DFT results

formula, symmetry, system, method, remark, specific surface energy [J m⁻²]
SrNiGe2(100) surface, "Cmmm, #65", 8.3 Å film, DFT (PBEsol), "doubtful: the cells may differ in a second way, such as a distortion that only some of them made, so their differences needn't come from the stated change", 0.9
AlGeO3, P-31m, "(10-10) surface, 12.6 Å film", DFT (PBEsol), -, 1.4
Bi2Ge2O7(110) surface, "C2/m, #12", 11.3 Å film, r2SCAN+D3(BJ), -, 0.6
RbO4I(001) surface, "I4_1/a, #88", 12.9 Å film, SevenNet-0 (machine-learned potential), -, 0.1
triclinic CuWO4(110) surface, -, 3.4 Å film, PET-OMat-S (machine-learned potential), not the ground state, 0.4
SrRhGa3, I4mm, "(100) surface, 8.7 Å film", WC, doubtful: it includes the strain energy of another functional's geometry, 1.0
YRuO4(001) surface, "P2_1/c, #14", 10.8 Å film, optB88-vdW, doubtful: it includes the strain energy of another functional's geometry, 1.4
Ba2NiCu(11-20) surface, "R3m, #160", 8.6 Å film, r2SCAN meta-GGA, -, 0.5
BaCuSn(010) surface, "C2/m, #12", 8.7 Å film, r2SCAN+SOC, doubtful: it includes the strain energy of another functional's geometry, 0.9
MgOsO4(010) surface, "Cmmm, #65", 6.5 Å film, r2SCAN meta-GGA, -, 0.8
BaSn2O3(001) surface, "Imma, #74", 10.3 Å film, r2SCAN meta-GGA, -, 0.3
Ca3Ag2F8(100) surface, "P2/m, #10", 20.0 Å film, r2SCAN+SOC, doubtful: it includes the strain energy of another functional's geometry, 0.3